Calculated properties

Crystal	Case	Functional	Remark	O 1s BE shift (initial state only) vs. mean O BE of the defect-free film [eV]	Initial-state ΔBE(O 1s) vs. the same atom without the defect [eV]
amorphous indium-zinc oxide (2:1 In:Zn)	O atom (bonded to 2 In and 1 Zn; 3.32 Å from the defect) at interstitial H (charge +1; as a hydroxyl; nearest metals In at 2.6 Å, In at 2.6 Å, In at 2.9 Å, In at 3.4 Å and In at 3.5 Å)	DFT-r2SCAN	not checked against measurements; a learned potential made the glass; without the cell's charged background, about 0.2 eV higher per unit of positive charge; with the core hole its sign may differ	-0.46	0.04
amorphous indium-zinc oxide (1:5 In:Zn)	O atom (bonded to 1 In and 2 Zn; to 4 Zn without the defect; 1.76 Å from the defect) at an O vacancy (charge +2; the missing O was bonded to 2 In and 2 Zn; nearest metals In at 2.2 Å, Zn at 2.2 Å, In at 2.4 Å, Zn at 2.5 Å and Zn at 3.2 Å)	DFT-r2SCAN	not checked against measurements; a learned potential made the glass; the structure isn't a minimum in HSE06; without the cell's charged background, about 0.2 eV higher per unit of positive charge; with the core hole its sign may differ	-0.25	0.34
amorphous In-Ga-Zn oxide (In:Ga:Zn = 1:3:6)	O atom (bonded to 1 Ga and 2 Zn; 3.29 Å from the defect) at an O vacancy holding two H (charge +2; as one H on metal and a hydroxyl; the missing O was bonded to 1 Ga and 3 Zn; nearest metals Ga at 1.6 Å, Zn at 2.1 Å, Zn at 2.1 Å, Zn at 2.6 Å and In at 3.4 Å)	DFT-r2SCAN	not checked against measurements; a learned potential made the glass; without the cell's charged background, about 0.2 eV higher per unit of positive charge; with the core hole its sign may differ	-0.12	0.03
amorphous mixed oxide of indium, gallium and zinc in the atomic proportions 3:2:1	O atom (bonded to 3 In; 3.76 Å from the defect) at an O vacancy holding one H (charge -1; as H on metal; the missing O was bonded to 1 In, 2 Ga and 1 Zn; nearest metals Ga at 1.8 Å, In at 1.9 Å, Ga at 2.3 Å, Zn at 2.3 Å and Ga at 3.5 Å)	DFT-r2SCAN	not checked against measurements; a learned potential made the glass; metals trap two of the electrons, and in HSE06 such forms are almost never as stable as charge +1; without the cell's charged background, about 0.2 eV higher per unit of positive charge; with the core hole its sign may differ	-0.19	-0.24
amorphous mixed oxide of indium, gallium and zinc in the atomic proportions 2:3:1	O atom (bonded to 2 In and 1 Ga; 2.80 Å from the defect) at an O vacancy (charge +2; the missing O was bonded to 2 Ga and 1 Zn; nearest metals Zn at 2.2 Å, In at 2.5 Å, Ga at 2.7 Å, Ga at 3.0 Å and Zn at 3.2 Å)	DFT-r2SCAN	not checked against measurements; a learned potential made the glass; without the cell's charged background, about 0.2 eV higher per unit of positive charge; with the core hole its sign may differ	0.08	-0.21
amorphous In-Ga-Zn oxide (In:Ga:Zn = 5:1:6)	O atom (bonded to 1 In, 1 Ga and 2 Zn; 2.57 Å from the defect) at interstitial H (charge -1; as H on metal; nearest metals In at 1.8 Å, Ga at 2.2 Å, Zn at 2.6 Å, Zn at 2.7 Å and Ga at 2.9 Å)	DFT-r2SCAN	not checked against measurements; a learned potential made the glass; usually not the lowest form at this charge; without the cell's charged background, about 0.2 eV higher per unit of positive charge; with the core hole its sign may differ	0.40	-0.09
amorphous indium-gallium oxide (1:5 In:Ga)	O atom (bonded to 1 In and 3 Ga; 2.39 Å from the defect) at an O vacancy (charge 0; the missing O was bonded to 1 In and 2 Ga; nearest metals In at 1.4 Å, Ga at 1.5 Å, Ga at 2.5 Å, In at 3.4 Å and Ga at 3.6 Å)	DFT-r2SCAN	not checked against measurements; a learned potential made the glass; with the core hole its sign may differ	0.48	0.25
amorphous mixed oxide of indium, gallium and zinc in the atomic proportions 1:4:1	O atom (bonded to 2 Ga and 1 Zn; 2.56 Å from the defect) at interstitial H (charge +1; as a hydroxyl; nearest metals Ga at 2.2 Å, Zn at 2.4 Å, Ga at 2.7 Å, In at 2.8 Å and In at 2.9 Å)	DFT-r2SCAN	not checked against measurements; a learned potential made the glass; without the cell's charged background, about 0.2 eV higher per unit of positive charge; with the core hole its sign may differ	-0.21	0.11
amorphous gallium-zinc oxide (1:1 Ga:Zn)	O atom (bonded to 2 Ga and 1 Zn; 3.23 Å from the defect) at an O vacancy (charge 0; the missing O was bonded to 1 Ga and 3 Zn; nearest metals Zn at 1.6 Å, Zn at 1.6 Å, Zn at 1.9 Å, Ga at 2.2 Å and Ga at 3.2 Å)	DFT-r2SCAN	not checked against measurements; a learned potential made the glass; with the core hole its sign may differ	-0.46	-0.14
amorphous indium-gallium oxide (3:1 In:Ga)	O atom (bonded to 3 In and 1 Ga; 3.27 Å from the defect) at an O vacancy holding two H (charge 0; as two H on metals; the missing O was bonded to 3 In and 1 Ga; nearest metals Ga at 2.1 Å, In at 2.2 Å, In at 2.2 Å, In at 2.3 Å and In at 3.6 Å)	DFT-r2SCAN	not checked against measurements; a learned potential made the glass; with the core hole its sign may differ	-0.18	0.03
amorphous mixed oxide of indium, gallium and zinc in the atomic proportions 2:1:2	O atom (bonded to 1 In and 3 Zn; 3.78 Å from the defect) at an O vacancy (charge +2; the missing O was bonded to 2 In, 1 Ga and 1 Zn; nearest metals Ga at 1.6 Å, Zn at 1.9 Å, In at 2.5 Å, In at 2.7 Å and In at 3.3 Å)	DFT-r2SCAN	not checked against measurements; a learned potential made the glass; includes a lasting rearrangement of the glass; without the cell's charged background, about 0.2 eV higher per unit of positive charge; with the core hole its sign may differ	-0.03	0.23
Ga₂O₃ with an amorphous structure	O atom (bonded to 3 Ga; 3.14 Å from the defect) at interstitial H (charge +1; as a hydroxyl; nearest metals Ga at 2.4 Å, Ga at 2.5 Å, Ga at 3.0 Å, Ga at 3.1 Å and Ga at 3.2 Å)	DFT-r2SCAN	not checked against measurements; a learned potential made the glass; without the cell's charged background, about 0.2 eV higher per unit of positive charge; with the core hole its sign may differ	0.90	0.29